1. rhombohedral germanium telluride: diffusion Monte Carlo on cohesion (with LDA's fixed nodes) DMC cohesive energy 3.06 eV atom⁻¹; vs expt.: cohesive energy = 589 kJ/mol (heats of formation)
2. Mg<sub>2</sub>SeS in P-4m2, tetragonal: diffusion Monte Carlo on cohesion (with LDA's fixed nodes) DMC cohesive energy 3.76 eV atom⁻¹